Simulation summary

1. Sr2AgAl in P4/mmm: GGA-PBEsol mean atomic volume 28.9 Å^3/atom
2. Ni2PtB3 in C2/m: PET-OMat-S (machine-learned potential) mean atomic volume 9.8 Å^3/atom
3. BaZn2P2 in P-3m1, lattice fixed to that of SrZn2P2: HSE06@PBE calculated lowest direct band-gap energy E_dir 1.625 eV
4. Ag2TlGaO4 in P-3m1: HSE mean atomic volume 14.0 Å^3/atom
5. BaAuO2 in P6_3/mmc: LDA electronic density of states near the Fermi level (within about 0.2 eV) 1.507 states/eV per atom
6. K2Zn2PAs in P-6m2: r²SCAN (remark: doubtful: two programs disagree under PBEsol) average κL at 300 K 4.126 W/(m K), κph(300 K) perpendicular to the c axis 5.585 W/(m K), κl,avg (300 K, no isotope scattering) 4.236 W/(m K)
7. PdSbAs in Pmn2_1, +1.6% (001) biaxial strain: HSE electronic density of states near the Fermi level (within about 0.2 eV) 0.284 states/eV per atom, strain energy 6.743 meV per atom, mean biaxial stress (tension positive) 3.154 GPa
8. AgIn2AsS2 in I-4m2: r²SCAN lowest zone-center optical phonon frequency (negative if imaginary) 36.03 cm^-1
9. Sn3PtS4Se2Te2 in P1: r2SCAN+D3(BJ) highest phonon frequency at q = 0 for the cell used in the calculation 301.1 cm^-1, formation energy referenced to the Cm phases of Pt2S2SeTe and Sn2S2SeTe -35.62 meV per atom
10. L1₁-ordered PtCu, +1.5% (11-20) biaxial strain: MEAM (force field) (remark: without LO-TO splitting) highest phonon wavenumber at q = 0 (without LO–TO splitting) 156 cm^-1
11. TaRuNiCu in I-4m2: r2SCAN-L electronic density of states near the Fermi level (within about 0.2 eV) 0.572 states/eV per atom, mean Fermi velocity ⟨vF⟩ 4.088 10⁵ m/s
12. Na2Li2CaP2 in R-3m, -1.6% uniaxial strain along [1-100]: LDA strain energy 1.363 meV per atom, longitudinal stress in uniaxial tension (+) or compression (−) -1.476 GPa